Simulation summary

| compound | symmetry | system | experiment | method | computed E_gap [eV] |
|---|---|---|---|---|---|
| rhombohedral Au3La3SbAs2H3 | R3 | - | - | DD-r²SCANH | 0.86 |
| tetragonal AlAgO2 | I-42d | - | AlAgO2 (β, cristobalite type): band gap = 2.95 eV | DD-r²SCANH | 3.10 |
| wurtzite BP | P63mc | +2% uniaxial strain along [11-20] | unstrained BP (F-43m): band gap = 2.0 eV (298 K) | evGW@r²SCAN | 1.71 |
| MgY4Ga3 | P4/mmm | - | - | HSE06 | 0.00 |
| orthorhombic K3H2F | Immm | at 1.5 GPa | - | r²SCAN+D3(BJ) | 4.35 |
| monoclinic Pb5SrSe6 | C2/m | at 1.5 GPa | - | AM05 | 0.95 |
| monoclinic BeCsCl3 | C2/m | - | - | RS-DDH | 9.02 |
| orthorhombic Al3RhRu2 | Cmmm | - | - | HISS | 0.00 |
| tetragonal Zr2La2O5Te2 | I4/mmm | at 6 GPa | - | TPSS | 0.66 |
| cubic AgNi3N | Pm-3m | +3% biaxial strain in the (001) plane, other dimensions held | - | HSE06 | 0.00 |
| monoclinic Sr4Zn2SbAsBi2 | Cm | - | - | HSE06 | 0.60 |
| tetragonal ZnHg3Y4 | P4/mmm | at 8 GPa | - | HISS | 0.00 |